DFT results

Calculations on Mg3ZnSeTe3 in Pm with HSE03 yield a mean electron mass of 0.18 m_e.
Calculations on ordered MgGeP1.5As0.5 in C2 with PBEsol (remark: doubtful) yield a mean electron mass of 0.35 m_e.